Computed values

According to mBEEF, a carbon atom occupying an oxygen lattice site (C_O) (site 4 of 5) in monoclinic InVO4 (space group C2/m) (substituted fraction x = 1/16) (remark: doubtful: it includes the strain energy of another functional's geometry) has a substitutional energy of 7.52 eV.
At the r²SCAN level, a boron atom occupying a silicon lattice site (BSi) (site 1 of 6) in SnSi6C4Ge3 (space group P1) (substituted fraction x = 1/18) shows a substitutional energy of 1.55 eV.
At the GGA-PBEsol level, Sb substituting for Sn (site 1 of 3) in Sr2MgGa3Sn4 (space group C222) (1 in 12) shows a substitutional energy of 0.10 eV.
According to r²SCAN, Ga substituting for Mg (site 1 of 2) in Mg3CdO4 (space group Pmn21) (1 in 12) has a substitutional energy of 2.38 eV.
At the MACE-MPA-0 (machine-learned potential) level, a zirconium atom occupying a tantalum lattice site (ZrTa) (site 1 of 2) in Ta2MoAlN2 (space group P21/m) (substituted fraction x = 1/8) shows a substitutional energy of -1.03 eV.
At the r2SCAN+SOC level, a cadmium atom occupying an indium lattice site (CdIn) in Au2In (space group Cmc21) (substituted fraction x = 1/12) (remark: doubtful: it includes the strain energy of another functional's geometry) shows a substitutional energy of 0.11 eV.
According to OFR2, a tin atom occupying an indium lattice site (SnIn) in HgIn2PbCl4 (space group C2/m) (substituted fraction x = 1/6) (remark: doubtful: it includes the strain energy of another functional's geometry) has a substitutional energy of 1.10 eV.
At the GGA-PBEsol level, a zirconium atom occupying an aluminum lattice site (Zr_Al) (site 1 of 2) in D022 VAl3 (substituted fraction x = 1/27) shows a substitutional energy of 0.59 eV.
At the HSE level, Ga substituting for Zn in Zr4ZnInC2 (space group P-6m2) (1 in 4) shows a substitutional energy of -0.99 eV.
According to HSE, B substituting for C (next to 4 Ge) in SnGe5C2 (space group Cm) (1 in 8) has a substitutional energy of -1.29 eV.
According to r²SCAN, an indium atom occupying a magnesium lattice site (InMg) (3-fold site) in Ba6Mg7 (space group R-3m) (substituted fraction x = 1/14) has a substitutional energy of -0.89 eV.
According to PET-MAD-S 1.6 (machine-learned potential), a tin atom occupying a thallium lattice site (SnTl) (site 1 of 2) in FrTlCl3 (space group Fm-3m) (substituted fraction x = 1/8) has a substitutional energy of -0.52 eV.